Formula, Space group, Method, Mean distance between the tin site and the 6 closest atoms [Å]
monoclinic PdSnSe4, P2/m, rev-vdW-DF2, 2.742